Calculated properties

crystal; case; method; mean length of the S atom's bonds to the host (in the top atomic layer) [Å]; mean length of the S atom's bonds to the host (in the second atomic layer) [Å]; mean length of the S atom's bonds to the host (in the third atomic layer) [Å]; mean length of the S atom's bonds to the host (in the fourth atomic layer) [Å]; mean length of the S atom's bonds to the host (in the sixth atomic layer) [Å]
bare GaAs(110) surface; neutral S atom on As's site, 1.35 nm² supercell; r2SCAN+rVV10; 2.39; 2.46; 2.49; 2.47; 2.47